Simulation summary

Task: estimate the r2SCAN+D4 result for C3N3F3 (C2/c).
Answer: magnetic moment per atom 0.00 μ_B/atom